First-principles data

DD-r2SCAN run on hexagonal La2O3 in P-3m1, C on La's site, net spin 1 μB at charge +2 and 0 μB at charge +1 (remark: the same atoms are lower as another defect; the host also self-traps holes; such values missed their lab check) finished: vertical excitation energy from the VBM to the defect level, initial charge state +2 = 2.57 eV